First-principles data

r2SCAN predicts that the FeNi (100) surface (#12) (FeNi-terminated, with FeNi beneath) has an E_vac − E_F of 4.92 eV.

r2SCAN predicts that the ZrMoP (0001) surface (#189) (Zr₃P-terminated, with Mo₃P₂ beneath) has an E_vac − E_F of 3.62 eV.

r2SCAN predicts that the Chevrel-phase SnMo₆Se₈ (101̄1) surface (terminated by half a plane of Sn, with Se beneath) has an E_vac − E_F of 4.72 eV.

r2SCAN predicts that the (10-11) surface of Mg3Sn (P63/mmc) (ending in MgSn over 2 Mg) has an E_vac − E_F of 3.80 eV.